First-principles data

[HSE06 on r2SCAN+rVV10 geometries] antipolar orthorhombic (Pbca) ZrO2 with N on 1.56% of the anion sites and F on 1.56% of the anion sites, fully relaxed Zr32O62NF supercell (remark: not checked against measurements): total energy relative to the ferroelectric orthorhombic phase (Pca21) = -6.1 meV per formula unit
[HSE06 on r2SCAN+rVV10 geometries] m-phase ZrO2 (P21/c) containing barium at 6.25% and tantalum at 12.5% of all cations, fully relaxed, single Zr26Ta4Ba2O64 SQS (remark: not checked against measurements): total energy relative to the ferroelectric orthorhombic phase (Pca21) = -69.6 meV per formula unit
[r²SCAN] tetragonal (P42/nmc) Hf0.5Zr0.5O2 with Ca on 3.12% of the cation sites and Ta on 6.25% of the cation sites, stress-free, one quasi-random Zr15Hf14Ta2CaO64 cell (remark: the same calculation in r2SCAN+rVV10 missed its lab check; the tetragonal cell is distorted, and is tetragonal only on average): total energy relative to the ferroelectric orthorhombic phase (Pca21) = 41.2 meV per formula unit